LDA predicts that SnSi6C in P3m1, no. 156 has a volume of 19 Å³/atom.